We ran DFT-r2SCAN on In2SiTe (space group I-42d, #122) and found that its mass per unit volume is 5.01 g/cc, its E_compound − E_competing phases is 66 meV per atom and its cohesion energy is 3.11 eV/atom.